Calculated properties

Y2Ni5Cu5 in Pmmm
functional: r²SCAN
volumetric mass density: 7.93 g/cm3
energy above the lowest-energy combination of other phases: 1 meV per atom
atomization energy per atom: 4.50 eV atom⁻¹
DOS at the Fermi level: 0.56 per eV per atom

wurtzite cadmium telluride
functional: r2SCAN+rVV10
lattice thermal conductivity along the most conductive direction at 300 K (BTE, r2SCAN): 3.99 W/mK

HfTaN in P4/nmm
functional: Eliashberg theory (on r2SCAN's linear response, with PBEsol's spin-orbit correction)
Sommerfeld constant from r2SCAN with any spin-orbit coupling correction included: 5.12 mJ/(mol K²)
T_c (anisotropic Eliashberg, r2SCAN, any SOC correction included): 5.5 K
electron-phonon coupling strength: 0.65
isotropic Eliashberg T_c: 4.1 K
r2SCAN pairing gap variation over the Fermi surface, with spin-orbit correction if any: 96 %
r2SCAN London penetration depth λ_L in the clean limit, including any SOC correction: 53 nm

Ho2Mn2O7 in Fd-3m
functional: HSE06, on the structure from r2SCAN+U
optical dielectric constant ε_∞ calculated with HSE06: 6.15

MgGaF5 in P-1
functional: r2SCAN0
remark: without LO-TO splitting
highest phonon wavenumber at q = 0 (without LO–TO splitting): 684 cm⁻¹

Cs2TeS2 in Cmc21
functional: r²SCAN
ion-clamped dielectric constant (r²SCAN): 4.72

half-Heusler MgPdSb
functional: Meep, on r2SCAN
WGP ER (λ = 365 nm): 37.6 dB
WGP transmittance at 365 nm: 62 %

Al7BN8 in Cm
functional: HSE06
computed E_g: 5.1 eV

NaCu2Te2 in P-3m1, wavelength: 633, thickness: 10
functional: r²SCAN
reflectance difference between polarizations at 633 nm: 11 points

Ca3Ga2Si3O12 garnet
functional: TASK
computed E_g,dir^TASK − E_g,fund^TASK: 0.00 eV

calcium-ferrite-type CaGa2O4 in Pnma
functional: r²SCAN
heat of formation: -2.4 eV atom⁻¹

Th3P4-type La3Te4
functional: the Boltzmann equation for a metal (on r2SCAN's electron-phonon coupling, with PBEsol's spin-orbit correction)
electron mean free path λ (300 K): 1.3 nm
phonon contribution to the electrical resistivity at 300 K: 271.71 μΩ·cm
r2SCAN resistivity of a square wire of width 8 nm at 300 K, including any spin-orbit correction: 302.3 μΩ·cm
r2SCAN Drude scattering time τ of electrons at 300 K, including any SOC correction: 4.6 fs
resistivity along the most resistive direction divided by that along the least resistive (r²SCAN, any spin-orbit correction included): 1.00
phonon-limited resistivity at 300 K along the most conductive direction (r2SCAN, with any spin-orbit correction): 271.71 μΩ·cm
experiment: resistivity 250 μΩ cm (300 K)